HSE06 run on beta-silicon nitride, Pt_i defect, in its lowest form at each charge (remark: not checked against measurements) finished: (+/0) donor level above the valence band = 1.85 eV, shift per unit pressure of the (+1/0) defect level measured from the valence band edge, ET − EV = -1 meV/GPa, pressure coefficient of the energy separation from the (+1/0) level up to the CBM = 15 meV/GPa
r²SCAN run on HfZrO4 (space group Pc), Ta on Hf's site, an ordered alloy, in its lowest form at each charge (remark: not checked against measurements) finished: acceptor ionization energy (0/-) = 4.22 eV, shift per unit pressure of the (0/-1) defect level measured from the valence band edge, ET − EV = 16 meV/GPa, pressure coefficient of the energy separation from the (0/-1) level up to the CBM = -3 meV/GPa